1. Sr3Au4Ga4 (space group Immm): r²SCAN energy of formation -0.7 eV/atom
2. Ti<sub>5</sub>Ru (space group P4/mmm, no. 123): r²SCAN net moment 0.0 μB/atom